DFT results

| formula | symmetry | case | theory | remark | result |
|---|---|---|---|---|---|
| one Ru atom on an ideal, vacancy-free hexagonal bilayer SiO2 film (free-standing) | - | where it lands | r2SCAN+rVV10 | this method missed its lab check | out-of-plane distance from the center plane of the sheet 2.55 Å |
| otherwise H-covered Si(110) | - | band of the Si-H stretch of SiH3 bonded to Si (2 modes per cell) at the reacting site after the step Si2H6(g) → Si2H5* + H* (at two bonded surface atoms (bare Si and bare Si)), 1.3 nm² cell | rev-vdW-DF2 | the product may have lower forms | ⟨d⟩ of the stretching bonds 1.497 Å |
| ZrO2 with the monoclinic P21/c structure, Mn acceptors on 6.25% of the cation sublattice, O-site vacancies (3.12%) providing charge compensation | - | stress-free, one quasi-random Zr30Mn2O62 cell | HSE06 on r2SCAN+rVV10 geometries | not checked against measurements | energy referenced to the polar Pca21 structure -62.8 meV per formula unit |
| amorphous 4:1:1 indium-gallium-zinc oxide | - | O atom (bonded to 2 In and 2 Zn at 1.91 to 2.28 Å), defect-free, quenched sample 4 | LAK on r2SCAN geometries | such values missed their lab check; a learned potential made the glass | oxygen-17 quadrupolar coupling C_Q 1.97 MHz |
| amorphous-phase InGaZnO4 | - | Zn atom (neighbours O at 2.07, 2.08, 2.11, 2.16 and 2.16 Å; nearest metal Zn at 2.71 Å; 3.2 Å from the defect) at interstitial H (charge +1; as a hydroxyl; nearest metals Zn at 2.4 Å, In at 2.7 Å, In at 2.9 Å, Zn at 2.9 Å and In at 2.9 Å) | LAK on r2SCAN geometries | such values missed their lab check; a learned potential made the glass; includes a lasting rearrangement of the glass | nuclear quadrupole coupling constant C_Q of ⁶⁷Zn 8.9 MHz; asymmetry parameter η of the electric field gradient tensor 0.31 |
| 6-atom cluster of copper on an α-cristobalite SiO2(101) slab terminated with 4.9 single silanols nm⁻² | - | lowest form found, unreacted with the surface | GGA-PBEsol | the same calculation in r2SCAN+rVV10 missed its lab check; may include a change of the surface itself; a cluster changed between flat and heaped in this method; the flat form isn't level | energy cost of splitting off one atom as an isolated adatom 2.85 eV |
| monoclinic hafnium oxide | - | point defect Sn_Hf, neutral | HSE | - | minimum tin–oxygen separation r_min 2.03 Å; radial force constant of the shortest Sn–O pair 8.9 eV/Å²; distance between Sn and its 2nd closest neighboring O atom 2.04 Å; Sn–O stretching force constant for the 2nd nearest O atom 8.0 eV/Å²; d(Sn–O) for the 3rd nearest O atom 2.09 Å; k_stretch(Sn–O) for the 3rd nearest O 5.5 eV/Å² |
| rutile SnO2 | P42/mnm | vacancy of Sn, charge -2, spin 1, about Ci symmetry | DD-PBE0 on HSE06 geometries | this charge is never the stable one | total spin population on the O atoms 2.03 electrons; total spin population on the Sn atoms -0.03 electrons |
| reaction Ti(CH3)2Cp2* → Ti(cyclo[CCHCHCHCH])(CH3)2(Cp)* + H* on Si-terminated C54-TiSi2(111) precovered with 17.6 Ti per nm² | - | 1.82 nm² cell | optB88-vdW//rev-vdW-DF2 | the same calculation in rev-vdW-DF2 missed its lab check on clean surfaces' barriers; the program warned about an electronic state; the barrier may be too low, as DFT didn't follow the whole path; the clean surface was searched harder than the layer; it binds differently on the clean surface | change in transition-state energy from the clean surface, with both energies relative to the gas -3.06 eV |
| tetragonal barium titanate | - | point defect Ru_i | r2SCAN with HSE06 band edges | the perfect host is probably unstable at 0 K; a lower state may be missing; a charge may not be stable; such peaks were too low in GaN | luminescence peak if a centre of charge +2 captures a hole radiatively 1.03 eV |
| hydrogen-terminated germanium (110) with one Ge-H bond per top-layer atom | - | etch step (*Ge)(*GeH)2GeH + MeOH(g) → (*Ge)(*GeH)2Ge(OCH3) + H2(g) (MeOH replacing H), 1.36 nm² cell | r2SCAN+rVV10 | not checked against measurements | adsorption energy ΔE_ads of the unreacted species (more negative = more strongly bound) -0.23 eV; net energy change from isolated reactants to isolated products -0.16 eV; energy of the adsorbed products relative to the separated reactants -0.19 eV; desorption energy of the gas-phase product 0.03 eV |
| aluminum arsenide | No. 216 | Tl_Al at the (110) APB, after sliding sideways from the ideal structure, charge 0 | r²SCAN | - | nearest-neighbour distance of Tl at the site closest to the fault plane 2.575 Å; nearest-neighbor distance of Tl far from the fault 2.647 Å; relaxation volume far from the fault 12.3 Å3 |
| the reaction RuO(C2H5)F3* + H* → RuOF3* + C2H6* on Ru(0001) | - | - | RPBE//rev-vdW-DF2 | this method puts whole depositions too far uphill | reaction energy with each species adsorbed separately -0.40 eV |
| wurtzite Al0.75Sc0.25N with Ga on 16.7% of the cation sites | - | stress-free, one quasi-random Al28Sc12Ga8N48 cell, single domain | DFT-LDA | the same calculation in r2SCAN+rVV10 missed its lab check | piezoelectric charge constant d33 15.1 pm/V; piezoelectric charge constant d31 -5.8 pm/V; piezoelectric charge constant d15 -3.2 pm/V; d33,f with in-plane substrate clamping, along c 8.89 pm/V |
| bulk crystalline LaF3 | P-3c1 | etch reaction LaF3(s) + 3 CH3COOH(g) → La(CH3COO)3(g) + 3 HF(g) | RPBE//r2SCAN+rVV10 | only r2SCAN+rVV10 has a lab check's verdict | overall reaction energy per atom removed 2.61 eV |
| amorphous 2:3:1 indium-gallium-zinc oxide | - | O atom (neighbours In at 2.11 Å (which has 5 O), Ga at 2.14 Å (5 O), In at 2.20 Å (6 O), In at 2.36 Å (4 O); 3.3 Å from the defect) at an O vacancy holding one H (charge 0; as H on metal; the missing O was bonded to 1 In and 2 Ga; nearest metals In at 1.8 Å, Ga at 1.9 Å, Ga at 2.4 Å, Zn at 2.8 Å and In at 3.0 Å) | HSE06 on r2SCAN geometries | not checked against measurements; a learned potential made the glass; this form is never the stable one in HSE06 | isotropic ¹⁷O hyperfine constant a_iso -71.4 MHz; smallest-magnitude ¹⁷O A-tensor principal component -58.6 MHz; ¹⁷O HFC tensor principal value of intermediate magnitude -58.9 MHz; ¹⁷O hyperfine principal value (largest in magnitude) -96.6 MHz |
| CoCl2/CoAl(110) with mixed Al/Co termination | - | - | detailed balance with unit sticking on RPBE//rev-vdW-DF2 | the same calculation in rev-vdW-DF2 missed its lab check on binding energies | common logarithm of the desorption rate coefficient k_des in s⁻¹ at 200 °C -0.7; common logarithm of the desorption rate coefficient k_des in s⁻¹ at 300 °C 2.4; common logarithm of the desorption rate coefficient k_des in s⁻¹ at 400 °C 4.5 |
| H2O* + Cl* → HCl* + OH* on Si-terminated CoSi2(111) | - | - | rev-vdW-DF2 | not checked against measurements | reaction energy with each species adsorbed separately 0.36 eV |
| the reaction P2* → 2 P* on Al-terminated Al3Ti(110) | - | - | harmonic transition-state theory on RPBE//rev-vdW-DF2 | - | decadic logarithm of the forward rate coefficient in s⁻¹ at 200 °C 7.9; decadic logarithm of the forward rate coefficient in s⁻¹ at 300 °C 8.8; decadic logarithm of the forward rate coefficient in s⁻¹ at 400 °C 9.4; log10 of the backward rate constant in site⁻¹ s⁻¹ at 300 °C and unit coverages 10.7 |
| CCHC adsorbed on Rh(111) precovered with 4.0 C per nm² | - | 1.01 nm² cell | rev-vdW-DF2 | the layer rearranges into a higher form than its reference, and a lower one may exist | net QTAIM charge on the adsorbate -0.51 e; work function shift upon adsorption -0.34 eV; upper end of the adsorbate's harmonic vibrational spectrum 3058 cm-1 |
| pristine (-111) facet of m-ZrO2 | - | C atom (bonded to H, 2 C and Ru; one of 7 alike) of intact adsorbed Ru(EtCp)2, coverage 0.75 per nm² | r2SCAN ΔSCF on r2SCAN+rVV10 geometries | not checked against measurements | core-level C 1s binding-energy shift (relative to C bonded to H, 2 C and Ru in gaseous Ru(EtCp)2, 1.43, 1.43 and 2.18 Å from its heavy neighbours) 0.12 eV; initial-state part of the C 1s shift (relative to C bonded to H, 2 C and Ru in gaseous Ru(EtCp)2, 1.43, 1.43 and 2.18 Å from its heavy neighbours) 0.95 eV; final-state (screening) part of the C 1s shift (relative to C bonded to H, 2 C and Ru in gaseous Ru(EtCp)2, 1.43, 1.43 and 2.18 Å from its heavy neighbours) -0.83 eV |
| gas-phase dissociative ionization e⁻ + InCl2(dmp) → InCl(dmp)⁺ + Cl + 2 e⁻ | - | dmp: 3-dimethylaminopropyl | ωB97M-V//ωB97X-D3(BJ) | not checked against measurements | thermochemical threshold at 0 K 10.10 eV |
| Pd + Pt system (two neutral atoms in free space) | - | lowest electronic state found, spin-unrestricted | scalar-relativistic r2SCAN | - | excess of α over β electrons at an interatomic distance of 0.4 Å 4; excess of α over β electrons at an interatomic distance of 0.8 Å 2; excess of α over β electrons at an interatomic distance of 0.9 Å 2; excess of α over β electrons at an interatomic distance of 1 Å 2; excess of α over β electrons at an interatomic distance of 1.1 Å 2; excess of α over β electrons at an interatomic distance of 1.2 Å 4 |
| amorphous 2:1:2 indium-gallium-zinc oxide | - | O atom (bonded to 1 In, 1 Ga and 1 Zn; 3.54 Å from the defect) at interstitial H (charge -1; as a hydroxyl; nearest metals Zn at 2.6 Å, In at 2.7 Å, In at 2.7 Å, Zn at 2.9 Å and In at 2.9 Å) | r²SCAN | such values missed their lab check; a learned potential made the glass; it may ionize in a larger cell; metals trap two of the electrons, and in HSE06 such forms are almost never as stable as charge +1 | oxygen-17 quadrupolar coupling C_Q 4.12 MHz; asymmetry parameter η of the electric field gradient tensor 0.71 |
| reaction Si2Cl6* → 2 SiCl3* on Ni-terminated δ-Ni2Si(100) (axes b < a < c) | - | - | RPBE//rev-vdW-DF2 | not checked against measurements | reaction energy with each species adsorbed separately -1.87 eV |
| gas-phase reaction SeH(OH) → Se + H2O | - | - | CCSD(T)//PBE0-D3(BJ) | not checked against measurements | ΔrH(298 K) 70.3 kJ/mol |
| amorphous Ga2O3 | - | Ga atom (bonded to 5 O; 2.94 Å from the defect) at an O vacancy holding one H (charge -1; as H on metal; the missing O was bonded to 3 Ga; nearest metals Ga at 1.3 Å, Ga at 1.6 Å, Ga at 2.6 Å, Ga at 3.5 Å and Ga at 3.5 Å) | HSE06 on r2SCAN geometries | such values missed their lab check; a learned potential made the glass; metals trap two of the electrons, and in HSE06 such forms are almost never as stable as charge +1 | nuclear quadrupole coupling constant C_Q of ⁷¹Ga -13.1 MHz |
| hydroxylated anatase TiO2(001), with 4.7 terminal OH per nm² | - | C atom (bonded to 2 H, C and S) of intact adsorbed EtSH, coverage 0.78 per nm² | HSE06 ΔSCF on r2SCAN+rVV10 geometries | its lab check passed, but had no case like this; the real surface's full reconstruction is left out | C 1s XPS binding energy referred to the vacuum level of the surface before adsorption and calibrated to a single measured peak 290.95 eV |
| (110) SrTiO3/BaTiO3 perovskite SL | - | 2 and 2 cation planes in turn, stress-free, space group Pc, pseudocubic axes a ≤ b | PBEsol on r2SCAN+rVV10 geometries | this method missed its lab check | clamped-ion permittivity ε_∞,a 6.07; high-frequency dielectric constant along b 6.07; high-frequency relative permittivity parallel to the c axis 6.18 |
| isolated Cu adatom on Cu(111) with in-surface Zn at a concentration of 1/4 ML | - | - | GGA-PBEsol | the same calculation in r2SCAN+rVV10 missed its lab check on metal adatoms; the added element's arrangement is assumed | adatom adsorption energy E_ads (gas-phase atom as zero, negative if bound) -3.068 eV |
| gaseous GaF3(CO) | - | name: carbonyltrifluorogallium | ωB97M-V without VV10//ωB97X-D3(BJ) | not checked against measurements | average static electronic dipole polarizability 5.56 Å3 |
| B-doped wurtzite Ga0.75Sc0.25N with B on 16.7% of cation sites | - | stress-free, one quasi-random Ga28Sc12B8N48 cell | HSE | not checked against measurements | a 3.180 Å; lattice constant c 5.041 Å |